ScPt₂Zn₃ in P6/mmm, neutral Sc vacancy (VSc), 36-atom cell, chemical potentials of the pure elements
functional: r2SCAN
energy of formation: 4.10 eV

ordered GaTe₀.₃₇₅Se₀.₅S₀.₁₂₅ in Pm, neutral Te vacancy (VTe) (site 3 of 3), 32-atom cell, chemical potentials of the pure elements
functional: r2SCAN+rVV10
energy of formation: 2.71 eV